Simulation summary

At the MACE-MPA-0 (machine-learned potential) level, Cs₂SiH₆ [Fm3̄m, #225] shows a shear modulus (VRH average) of 6.89 GPa, an E_Hill of 18.74 GPa, a C11 of 31.15 GPa, a C12 of 17.55 GPa, a C44 of 6.96 GPa and an isotropic Poisson ratio (VRH) of 0.359.
At the hybrid DFT (HSE06) level, BiSc₂AlN₄ [Pmmm, #47] shows a shear modulus (VRH average) of 113.0 GPa, an E_Hill of 283.8 GPa, an isotropic Poisson ratio (VRH) of 0.256, a longitudinal wave speed cL in a polycrystal of 7.206 km s⁻¹, a polycrystalline transverse sound velocity of 4.128 km s⁻¹ and a θD^el of 597.1 K.
According to DFT (PBEsol), Mg₃Hf₃Ir₃InGa₂ [Imm2, #44] has a shear modulus (VRH average) of 53.14 GPa, an E_Hill of 142.8 GPa, a largest normal-mode wavenumber at the simulation cell's Brillouin-zone center of 327.3 1/cm, a mixing enthalpy with respect to F4̄3m MgHfIrIn and F4̄3m MgHfIrGa of 3.521 meV per atom, an isotropic Poisson ratio (VRH) of 0.343 and a longitudinal wave speed cL in a polycrystal of 4.292 km s⁻¹.
At the PET-OMat-S (machine-learned potential) level, ScInAl₂N₄ [P4̄m2, #115] shows a shear modulus (VRH average) of 68.93 GPa, an E_Hill of 180.2 GPa, a C11 of 283.0 GPa, a C12 of 57.95 GPa, a C13 of 128.2 GPa and a C33 of 206.4 GPa.